hybrid DFT (HSE06) gives the Zn-F pair (Zn_Al–F_O) in corundum (aluminum oxide) (charge -1, spin 1/2, about C1 symmetry, nucleus: O with 3 Al at 1.81 to 1.90 Å and 1 Zn at 1.93 Å, 1.93 Å from the atom with the most spin) (remark: this charge is never the stable one) a ¹⁷O A-tensor eigenvalue of smallest magnitude of -62.0 MHz, a ¹⁷O principal hyperfine coupling constant (middle by magnitude) of -62.1 MHz, a ¹⁷O principal hyperfine coupling constant (largest in magnitude) of -81.1 MHz and a core-polarization contribution to the ¹⁷O isotropic hyperfine coupling constant of 4.04 MHz. hybrid DFT (HSE06) gives Lu on Hf's site next to a vacancy of O in monoclinic HfO2 in P21/c (charge 0, spin 1/2, on the O site with 3 Hf at a mean 2.08 Å, about C1 symmetry, nucleus: O with 3 Hf at 2.10 to 2.26 Å and 1 Lu at 2.27 Å, 4.48 Å from the atom with the most spin) a ¹⁷O A-tensor eigenvalue of smallest magnitude of -6.57 MHz, a ¹⁷O principal hyperfine coupling constant (middle by magnitude) of -6.77 MHz, a ¹⁷O principal hyperfine coupling constant (largest in magnitude) of -17.8 MHz and a core-polarization contribution to the ¹⁷O isotropic hyperfine coupling constant of 2.44 MHz.